DFT results

crystal & symmetry & case & functional & volume [Å3/atom] \\
\hline
monoclinic LaYO$_{3}$ & P2/c & - & SevenNet-0 (machine-learned potential) & 15.2 \\
orthorhombic TiNiPtCu & Pmmm & pressurized to 6 GPa & LDA+SOC & 12.2 \\
monoclinic V$_{2}$OF$_{5}$ & C2 & ε$_{biax}$ = -3.6% in the (001) plane & GGA-PBEsol & 12.2 \\
Nb5Ir4Pd & P4/mmm & +2% uniaxial strain along [001] & GGA-PBEsol & 15.7 \\